Calculations on a neutral carbon antisite on the germanium site (site 2 of 2) in PbGeC<sub>2</sub> in P3m1 (32-atom cell) with GGA-PBEsol yield a mean outward NN displacement Δr around the defect of -0.148 Å and a maximum displacement of a host atom from its unrelaxed position of 0.553 Å.